Calculated properties

amorphous Zr-Hf-La-O (cation ratio Zr:Hf:La = 36:34:30) was studied in r²SCAN with HSE06's shift (remark: a learned potential made the glass), where its calculated Tauc gap energy E<sub>T</sub> equals 5.250 eV and its refractive index at 633 nm equals 2.101.
amorphous iron-nickel-hafnium (46 at.% Fe, 38 at.% Ni and 16 at.% Hf) was studied in r2SCAN (remark: a learned potential made the glass), where its material density equals 9.85 g/cm³.